r2SCAN+rVV10 gives the (10-1) Y₂GeO₅ surface (C2/c) a surface energy of 1.21 J/m².

r²SCAN predicts that a (10-17)-oriented surface of hafnium tantalum carbide (Hf₂Ta₂C₃) (R-3m) has a surface energy of 2.13 J/m².

r2SCAN+rVV10 predicts that the (110) surface of SnGeO4 (Cmmm) has a surface energy of 1.55 J/m².

r²SCAN gives the (121) orthorhombic HoNiO₃ surface a surface energy of 1.51 J/m².

r²SCAN predicts that a (201)-oriented surface of hafnium zirconium nitride (HfZr₂N₄) (Pnma) has a surface energy of 1.48 J/m².

r²SCAN predicts that the (101) ordered Ga₀.₅Al₀.₅Cl₂ surface (P2₁/c) has a surface energy of 0.06 J/m².

r2SCAN+rVV10 predicts that the (0001) β-GaTe surface has a surface energy of 0.12 J/m².

r²SCAN gives the (101) surface of SrAg2Au4 (I4/mmm) a surface energy of 0.90 J/m².